Simulation summary

amorphous indium-zinc oxide (5:1 In:Zn), In atom (bonded to 5 O; 3.08 Å from the defect) at an O vacancy (charge 0; the missing O was bonded to 3 In; nearest metals In at 1.9 Å, In at 2.5 Å, In at 2.5 Å, In at 3.1 Å and In at 3.3 Å) | LAK on r2SCAN geometries (remark: such values missed their lab check, which had only other elements; a learned potential made the glass; it may ionize in a larger cell) | ¹¹⁵In NQCC (C_Q) 206 MHz
amorphous 2:1:2 indium-gallium-zinc oxide, In atom (bonded to 6 O at 2.12 to 2.24 Å), quenched structure 3, no defects | r2SCAN with semicore states (remark: such values missed their lab check, which had only other elements; a learned potential made the glass) | ¹¹⁵In NQCC (C_Q) -191 MHz
amorphous indium-gallium oxide (3:1 In:Ga), In atom (with a share of the trapped electrons; neighbours O at 2.06, 2.16, 2.27 and 2.47 Å; nearest metal In at 2.80 Å; 3.88 Å from the defect) at interstitial H (charge -1; as a hydroxyl; nearest metals In at 2.7 Å, In at 2.7 Å, In at 2.7 Å, In at 2.8 Å and In at 2.9 Å) | r2SCAN (remark: such values missed their lab check, which had only other elements; a learned potential made the glass; it may ionize in a larger cell; metals trap two of the electrons, and in HSE06 such forms are almost never as stable as charge +1) | ¹¹⁵In NQCC (C_Q) -358 MHz | EFG asymmetry parameter η 0.83
amorphous In-Ga-Zn oxide (In:Ga:Zn = 5:1:6), In atom (bonded to 6 O at 2.10 to 2.35 Å) (the higher in coupling of 2 such), defect-free, quenched sample 2 | r2SCAN with semicore states (remark: such values missed their lab check, which had only other elements; a learned potential made the glass) | ¹¹⁵In NQCC (C_Q) 283 MHz
amorphous indium-gallium oxide (1:1 In:Ga), In atom (bonded to 6 O at 2.07 to 2.51 Å), quenched structure 2, no defects | r2SCAN (remark: such values missed their lab check, which had only other elements; a learned potential made the glass) | ¹¹⁵In NQCC (C_Q) 264 MHz | EFG asymmetry parameter η 0.29
amorphous 3:1:1 indium-gallium-zinc oxide, In atom (bonded to 5 O at 2.07 to 2.27 Å), quenched structure 2, no defects | r2SCAN with semicore states (remark: such values missed their lab check, which had only other elements; a learned potential made the glass) | ¹¹⁵In NQCC (C_Q) 331 MHz
amorphous InGaZnO4 of low density (5.53 g/cm³), In atom (bonded to 6 O; 3.71 Å from the defect) at an O vacancy holding one H (charge +1; as H on metal; the missing O was bonded to 1 In and 2 Zn; nearest metals Zn at 1.5 Å, Zn at 1.6 Å, In at 2.5 Å, Ga at 2.9 Å and Zn at 3.4 Å) | LAK on r2SCAN geometries (remark: such values missed their lab check, which had only other elements; a learned potential made the glass; the sign means little, as η is near 1) | ¹¹⁵In NQCC (C_Q) 151 MHz
amorphous 4:2:3 indium-gallium-zinc oxide, In atom (bonded to 5 O at 2.06 to 2.29 Å), quenched structure 5, no defects | HSE06 on r2SCAN geometries (remark: such values missed their lab check, which had only other elements; a learned potential made the glass) | ¹¹⁵In NQCC (C_Q) -112 MHz
amorphous 2:1:1 indium-gallium-zinc oxide, In atom (bonded to 6 O at 2.09 to 2.58 Å), quenched structure 7, no defects | r2SCAN (remark: such values missed their lab check, which had only other elements; a learned potential made the glass) | ¹¹⁵In NQCC (C_Q) 140 MHz | EFG asymmetry parameter η 0.60
amorphous 3:1:2 indium-gallium-zinc oxide, In atom (bonded to 5 O; 3.01 Å from the defect) at interstitial H (charge -1; as a hydroxyl; nearest metals In at 2.6 Å, In at 2.7 Å, In at 3.0 Å, In at 3.0 Å and In at 3.1 Å) | LAK on r2SCAN geometries (remark: such values missed their lab check, which had only other elements; a learned potential made the glass; the structure isn't a minimum in HSE06; it may ionize in a larger cell; metals trap two of the electrons, and in HSE06 such forms are almost never as stable as charge +1; includes a lasting rearrangement of the glass) | ¹¹⁵In NQCC (C_Q) 175 MHz
amorphous 10:1:1 indium-gallium-zinc oxide, In atom (bonded to 6 O at 2.08 to 2.36 Å), quenched structure 1, no defects | LAK on r2SCAN geometries (remark: such values missed their lab check, which had only other elements; a learned potential made the glass) | ¹¹⁵In NQCC (C_Q) -235 MHz
amorphous 5:1:3 indium-gallium-zinc oxide, In atom (bonded to 6 O; 3.72 Å from the defect) at an O vacancy (charge 0; the missing O was bonded to 2 In, 1 Ga and 1 Zn; nearest metals In at 1.6 Å, In at 2.0 Å, Zn at 2.5 Å, Ga at 2.8 Å and Zn at 3.6 Å) | r2SCAN (remark: such values missed their lab check, which had only other elements; a learned potential made the glass) | ¹¹⁵In NQCC (C_Q) 189 MHz | EFG asymmetry parameter η 0.30
amorphous indium-zinc oxide (1:1 In:Zn), In atom (bonded to 5 O; 1.81 Å from the defect) at an O vacancy (charge +2; the missing O was bonded to 4 In; nearest metals In at 1.8 Å, In at 2.3 Å, In at 2.7 Å, In at 2.7 Å and In at 3.4 Å) | LAK on r2SCAN geometries (remark: such values missed their lab check, which had only other elements; a learned potential made the glass; the structure isn't a minimum in HSE06; includes a lasting rearrangement of the glass) | ¹¹⁵In NQCC (C_Q) -306 MHz
amorphous 4:1:1 indium-gallium-zinc oxide, In atom (bonded to 5 O; to 6 O without the defect; 2.41 Å from the defect) at an O vacancy holding two H (charge +2; as one H on metal and a hydroxyl; the missing O was bonded to 3 In and 1 Zn; nearest metals Zn at 1.9 Å, In at 2.1 Å, In at 2.2 Å, In at 2.4 Å and In at 3.6 Å) | HSE06 on r2SCAN geometries (remark: such values missed their lab check, which had only other elements; a learned potential made the glass; the sign means little, as η is near 1) | ¹¹⁵In NQCC (C_Q) -203 MHz
amorphous indium-zinc oxide (1:3 In:Zn), In atom (bonded to 6 O at 2.16 to 2.34 Å), quenched structure 4, no defects | r2SCAN (remark: such values missed their lab check, which had only other elements; a learned potential made the glass) | ¹¹⁵In NQCC (C_Q) 126 MHz | EFG asymmetry parameter η 0.43
amorphous indium-gallium oxide (2:1 In:Ga), In atom (bonded to 7 O at 2.06 to 2.44 Å), quenched structure 2, no defects | HSE06 on r2SCAN geometries (remark: such values missed their lab check, which had only other elements; a learned potential made the glass) | ¹¹⁵In NQCC (C_Q) -290 MHz
amorphous 1:3:2 indium-gallium-zinc oxide, In atom (bonded to 5 O; 2.85 Å from the defect) at interstitial H (charge -1; as a hydroxyl; nearest metals Zn at 2.4 Å, Zn at 2.5 Å, Zn at 2.8 Å, In at 2.9 Å and Ga at 2.9 Å) | LAK on r2SCAN geometries (remark: such values missed their lab check, which had only other elements; a learned potential made the glass; metals trap two of the electrons, and in HSE06 such forms are almost never as stable as charge +1) | ¹¹⁵In NQCC (C_Q) -279 MHz
amorphous 1:3:6 indium-gallium-zinc oxide, In atom (neighbours O at 2.03, 2.14, 2.34 and 2.59 Å; H at 1.73 Å; nearest metal Zn at 3.16 Å; 1.73 Å from the defect) at an O vacancy holding one H (charge -1; as H on metal; the missing O was bonded to 1 In and 2 Zn; nearest metals Zn at 1.8 Å, In at 2.1 Å, Zn at 2.8 Å, Zn at 2.8 Å and Zn at 3.0 Å) | HSE06 on r2SCAN geometries (remark: such values missed their lab check, which had only other elements; a learned potential made the glass; it may ionize in a larger cell; metals trap two of the electrons, and in HSE06 such forms are almost never as stable as charge +1) | ¹¹⁵In NQCC (C_Q) -564 MHz | EFG asymmetry parameter η 0.50
amorphous 2:2:1 indium-gallium-zinc oxide, In atom (with a share of the trapped electrons; neighbours O at 2.11, 2.13 and 2.18 Å; nearest metal In at 2.87 Å; 6.32 Å from the defect) at interstitial H (charge -1; as a hydroxyl; nearest metals Ga at 2.6 Å, In at 2.6 Å, Ga at 2.6 Å, In at 2.7 Å and Ga at 3.1 Å) | HSE06 on r2SCAN geometries (remark: such values missed their lab check, which had only other elements; a learned potential made the glass; it may ionize in a larger cell; metals trap two of the electrons, and in HSE06 such forms are almost never as stable as charge +1) | ¹¹⁵In NQCC (C_Q) -309 MHz | EFG asymmetry parameter η 0.13
amorphous In-Ga-Zn oxide (In:Ga:Zn = 2:3:1), In atom (bonded to 6 O; 3.90 Å from the defect) at interstitial H (charge -1; as H on metal; nearest metals In at 1.8 Å, In at 2.1 Å, Ga at 2.9 Å, In at 3.0 Å and Ga at 3.4 Å) | HSE06 on r2SCAN geometries (remark: such values missed their lab check, which had only other elements; a learned potential made the glass; usually not the lowest form at this charge; the sign means little, as η is near 1) | ¹¹⁵In NQCC (C_Q) -246 MHz
amorphous In2O3, In atom (bonded to 6 O; 2.60 Å from the defect) at interstitial H (charge +1; as a hydroxyl; nearest metals In at 2.5 Å, In at 2.5 Å, In at 2.6 Å, In at 2.7 Å and In at 2.8 Å) | LAK on r2SCAN geometries (remark: such values missed their lab check, which had only other elements; a learned potential made the glass) | ¹¹⁵In NQCC (C_Q) -177 MHz
amorphous In-Zn oxide (In:Zn = 1:5), In atom (bonded to 6 O at 2.09 to 2.25 Å), defect-free, quenched sample 1 | LAK on r2SCAN geometries (remark: such values missed their lab check, which had only other elements; a learned potential made the glass) | ¹¹⁵In NQCC (C_Q) -84 MHz
amorphous 1:1:4 indium-gallium-zinc oxide, In atom (bonded to 5 O at 2.04 to 2.19 Å), quenched structure 3, no defects | r2SCAN with semicore states (remark: such values missed their lab check, which had only other elements; a learned potential made the glass) | ¹¹⁵In NQCC (C_Q) 282 MHz
amorphous indium-zinc oxide (2:1 In:Zn), In atom (neighbours O at 2.12, 2.13, 2.19, 2.31 and 2.59 Å; H at 1.82 Å; nearest metal In at 3.19 Å; 1.82 Å from the defect) at an O vacancy holding two H (charge 0; as two H on metals; the missing O was bonded to 4 In; nearest metals In at 2.1 Å, In at 2.2 Å, In at 2.7 Å, In at 3.0 Å and In at 3.5 Å) | HSE06 on r2SCAN geometries (remark: such values missed their lab check, which had only other elements; a learned potential made the glass; the structure isn't a minimum in HSE06) | ¹¹⁵In NQCC (C_Q) 412 MHz | EFG asymmetry parameter η 0.29